Computed values

rocksalt NSc(110) surface, thickness t = 6.3 Å by GGA-PBEsol → surface energy 2.73 J/m2
ZrTiN2 [Pmmn], (010) surface, 6.7 Å film by MACE-MPA-0 (machine-learned potential) → surface energy 1.37 J/m2
tetragonal HfSe4Zr(100) surface [I-4m2], thickness t = 10.5 Å by GGA-PBE (remark: doubtful: it includes the strain energy of another functional's geometry) → surface energy 0.16 J/m2
monoclinic Si4VW(100) surface [C2/m], thickness t = 7.9 Å by MACE-MPA-0 (machine-learned potential) → surface energy 1.89 J/m2
β-Ge2Mo(001) surface, thickness t = 16.4 Å by rSCAN (remark: doubtful: it includes the strain energy of another functional's geometry) → surface energy 1.54 J/m2
orthorhombic GeNi2Si(010) surface [Pmc21], thickness t = 11.5 Å by RPBE (remark: doubtful: it includes the strain energy of another functional's geometry) → surface energy 1.84 J/m2
trigonal AlMoNb(11-20) surface [P3m1], thickness t = 11.3 Å by GGA-PBEsol → surface energy 2.36 J/m2
tetragonal IrO2(001) surface [P42/mnm], thickness t = 7.9 Å by GGA-PBEsol → surface energy 2.83 J/m2
monoclinic BiSbSeTe2(010) surface [Cm], thickness t = 4.2 Å by GGA-PBEsol → surface energy 0.29 J/m2
trigonal C2PtRb2(11-20) surface [P-3m1], thickness t = 8.2 Å by r²SCAN → surface energy 0.40 J/m2
monoclinic CuNi3Pt2(001) surface [P2/m], thickness t = 18.7 Å by GGA-PBE (remark: doubtful: it includes the strain energy of another functional's geometry) → surface energy 1.38 J/m2
trigonal CoNi2Si6(11-20) surface [P-3m1], thickness t = 5.7 Å by GGA-PBEsol → surface energy 1.74 J/m2
monoclinic AsNbPTa(010) surface [Pc], thickness t = 9.6 Å by GGA-PBEsol → surface energy 2.25 J/m2
ScInAl2N4 [R-3m], (11-20) surface, 7.7 Å film by rev-vdW-DF2 (remark: doubtful: it includes the strain energy of another functional's geometry) → surface energy 2.47 J/m2
tetragonal Co2Si2Zr(100) surface [I4/mmm], thickness t = 7.4 Å by GGA-PBEsol → surface energy 2.89 J/m2
hexagonal Nb3S4(0001) surface [P63/m], thickness t = 5.0 Å by r2SCAN+SOC (remark: doubtful: it includes the strain energy of another functional's geometry) → surface energy 1.10 J/m2
orthorhombic CdSb4Zn(110) surface [F222], thickness t = 4.6 Å by PET-OMat-S (machine-learned potential) → surface energy 0.28 J/m2
NaCl-type BaSe(110) surface, thickness t = 18.9 Å by PBE+D4 (remark: doubtful: it includes the strain energy of another functional's geometry) → surface energy 0.69 J/m2
triclinic AgBeGaS3(100) surface [P-1], thickness t = 9.7 Å by DFT-LDA → surface energy 0.98 J/m2
monoclinic Ni4Pd(001) surface [C2/m], thickness t = 10.6 Å by MEAM (force field) → surface energy 2.00 J/m2
TiSi [Cmmm], (100) surface, 10.9 Å film by GGA-PBEsol → surface energy 1.74 J/m2
LaAl4 [I4/mmm], (100) surface, 6.5 Å film by WC (remark: doubtful: it includes the strain energy of another functional's geometry) → surface energy 1.10 J/m2
Ca2Sn [Pnma], (001) surface, 14.4 Å film by optB88-vdW (remark: doubtful: it includes the strain energy of another functional's geometry) → surface energy 1.04 J/m2
trigonal InN3ScY(11-20) surface [P3m1], thickness t = 5.0 Å by SevenNet-l3i5 (machine-learned potential) → surface energy 1.92 J/m2